Computed values

low-cristobalite SiO₂ (101) facet terminated by single silanols at 4.9/nm², surface O atom (bonded to H and Si, and to Zr of the adsorbate; level with the adsorbate-free surface's top heavy atom) beside the adsorbed product of the step O-Zr(NEtMe)3* + H2O → O-Zr(NEtMe)2(OH)* + HNEtMe (earlier: Zr(NEtMe)4 binds at O-H and loses NEtMe as HNEtMe), adsorption density 0.61 nm⁻² | r2SCAN on r2SCAN+rVV10 geometries (remark: the product may have lower forms) | Bader charge of O (ground state) -1.48 e | Bader charge of O (with the core hole, counting its charge) -0.90 e
bare amorphous Al₂O₃ substrate, surface O atom (bonded to H and 2 Al; level with the adsorbate-free surface's top heavy atom) beside reacted HCl (split into Cl (on Al) and H (on O)), adsorption density 0.90 nm⁻² | r2SCAN on r2SCAN+rVV10 geometries (remark: one small patch, and a learned potential made the glass; other products may be lower) | Bader charge of O (ground state) -1.51 e | Bader charge of O (with the core hole, counting its charge) -0.88 e
p(2×2)-O/Ir(111) (0.25 ML, fcc hollow), O atom (in C6H15O3Si; bonded to C and Si, and to Ir of the surface) of reacted Si(OEt)4 (split into C6H15O3Si (on Ir and O) and C2H5O (on Ir)), adsorption density 0.98 nm⁻² | r2SCAN on r2SCAN+rVV10 geometries (remark: other products may be lower) | Bader charge of O (ground state) -1.30 e | Bader charge of O (with the core hole, counting its charge) -0.80 e | adsorbate's gain of Bader electrons with the core hole (which overstates the charge transfer) 0.48
Ru(0001), with a quarter layer of O in hcp hollows (2×2), O atom (bonded to C, and to Ru of the surface) of intact adsorbed MeCHO, coverage 0.99 per nm² | r2SCAN on r2SCAN+rVV10 geometries | Bader charge of O (ground state) -1.14 e | Bader charge of O (with the core hole, counting its charge) -0.75 e | adsorbate's gain of Bader electrons with the core hole (which overstates the charge transfer) 0.82
InGaZnO₄ (amorphous, 6.9 surface OH per nm²), surface O atom (bonded to Ga and In, and to Zn of the adsorbate; 0.3 Å below the adsorbate-free surface's top heavy atom) beside the adsorbed product of the step O-H* + O-ZnEt* → (O)2Zn* + C2H6 (earlier: ZnEt2 binds at O-H and loses Et as C2H6), adsorption density 0.86 nm⁻² | r2SCAN on r2SCAN+rVV10 geometries (remark: one small patch, and a learned potential made the glass; the surface is metastable, as it has a lower form; the product may have lower forms) | Bader charge of O (ground state) -1.22 e | Bader charge of O (with the core hole, counting its charge) -0.76 e
ordered Hf₀.₅Zr₀.₅O₂ (Pc), Sc-on-Hf substitution (ScHf), polar orthorhombic phase, Hf and Zr in alternate (001) planes, charge -1, atom: O with 2 Zr at 2.10 to 2.24 Å, 1 Hf at 2.19 Å and 1 Sc at 2.19 Å, 2.2 Å from the defect | DFT-r2SCAN | Bader charge of O (ground state) -1.35 e | change in the Bader charge of O (from the perfect crystal) -0.01 e
amorphous Si3N4 with 4.3 NH2 and 4.3 NH per nm², O atom (bonded to C, and to Si of the surface) of intact adsorbed MeCHO, coverage 0.86 per nm² | r2SCAN on r2SCAN+rVV10 geometries (remark: one small patch, and a learned potential made the glass; the surface is metastable, as it has a lower form; at best metastable, as a reacted form is lower) | Bader charge of O (ground state) -1.34 e | Bader charge of O (with the core hole, counting its charge) -0.77 e | adsorbate's gain of Bader electrons with the core hole (which overstates the charge transfer) 0.31
Si(110) with a full monolayer of H, one bound to each top Si atom, O atom (in C5H9O2; bonded to H and C; donating an H bond to O) of reacted acetylacetone (enol) (turned into C5H9O2 (with H from the slab, on Si)), adsorption density 0.80 nm⁻² | r2SCAN on r2SCAN+rVV10 geometries (remark: other products may be lower) | Bader charge of O (ground state) -1.21 e | Bader charge of O (with the core hole, counting its charge) -0.77 e | adsorbate's gain of Bader electrons with the core hole (which overstates the charge transfer) 0.11
zincite (zinc monoxide), Cu-In pair (CuZn–InZn), charge 0, atom: O with 2 Zn at 1.96 Å, 1 In at 2.03 Å and 1 Cu at 2.24 Å, 2.0 Å from the defect | DFT-r2SCAN | Bader charge of O (ground state) -1.24 e | change in the Bader charge of O (from the perfect crystal) 0.03 e
monoclinic hafnium(IV) oxide (P2₁/c), As-on-O substitution (AsO), -1 charge state, on the oxygen site with 3 hafnium neighbors between 2.04 and 2.14 Å | DFT-r2SCAN | Bader charge of O (mean over 2 atoms 2.9 Å from the defect's centre) -1.35 e | Bader charge of O (one atom 3.0 Å from the defect's centre) -1.30 e | Bader charge of Hf (one atom 3.1 Å from the defect's centre) 2.63 e | Bader charge of O (one atom 3.1 Å from the defect's centre) -1.35 e | Bader charge of O (mean over 2 atoms 3.2 Å from the defect's centre) -1.30 e | Bader charge of O (one atom 4.7 Å from the defect's centre) -1.30 e
monoclinic gallium sesquioxide, N-H pair (N_O–Hᵢ), 0 charge state, on the oxygen site with 3 gallium neighbors between 1.84 and 1.94 Å | DFT-r2SCAN | Bader charge of O (one atom 3.1 Å from the defect's centre) -1.30 e | Bader charge of O (mean over 2 atoms 3.2 Å from the defect's centre) -1.30 e | Bader charge of O (one atom 3.6 Å from the defect's centre) -1.30 e
bare CoSi2(111), ending in a Si-Co-Si trilayer, O atom (in OH; bonded to H, and to Si of the surface; accepting an H bond from O) of reacted H2O2 (split into OH (on Si) and OH (on Co and Si)), coverage 0.91 per nm² | r2SCAN on r2SCAN+rVV10 geometries (remark: other products may be lower) | Bader charge of O (ground state) -1.46 e | Bader charge of O (with the core hole, counting its charge) -0.91 e | adsorbate's gain of Bader electrons with the core hole (which overstates the charge transfer) 0.33
bare W(110), O atom (in C6H5CoO; bonded to C, and to W of the surface) of the adsorbed product of the step CoCp(CO)2 → Co(C5H5)(CO)* + CO*, coverage 0.88 per nm² | r2SCAN on r2SCAN+rVV10 geometries (remark: the product may have lower forms) | Bader charge of O (ground state) -1.12 e | Bader charge of O (with the core hole, counting its charge) -0.74 e | adsorbate's gain of Bader electrons with the core hole (which overstates the charge transfer) 0.86
Si-face 4H-SiC(0001) with 1 ML of H in on-top sites, O atom (in HO2; bonded to O, and to Si of the surface; accepting an H bond from O) of reacted O3 (split into OH (with H from the slab, on Si) and HO2 (with H from the slab, on Si)), adsorption density 1.02 nm⁻² | r2SCAN on r2SCAN+rVV10 geometries (remark: other products may be lower; less sure, as electrons probably drifted into a level that the hole pulls down) | Bader charge of O (with the core hole, counting its charge) -0.47 e | adsorbate's gain of Bader electrons with the core hole (which overstates the charge transfer) 0.34
pristine hexagonal La₂O₃(0001), surface O atom (bonded to 6 La; 1.9 Å below the adsorbate-free surface's top heavy atom) beside the adsorbed product of the step Hf(NMe2)4 → Hf(NMe2)3* + NMe2*, adsorption density 0.83 nm⁻² | r2SCAN on r2SCAN+rVV10 geometries (remark: the product may have lower forms) | Bader charge of O (ground state) -1.44 e
distorted form of the adsorbate-free c-TaN(100) surface, O atom (bonded to C, and to Ta of the surface) of intact adsorbed HCOOH, adsorption density 0.65 nm⁻² | r2SCAN on r2SCAN+rVV10 geometries (remark: the thin slab distorts; the surface is metastable, as it has a lower form; at best metastable, as a reacted form is lower) | Bader charge of O (ground state) -1.23 e | Bader charge of O (with the core hole, counting its charge) -0.73 e | adsorbate's gain of Bader electrons with the core hole (which overstates the charge transfer) 0.53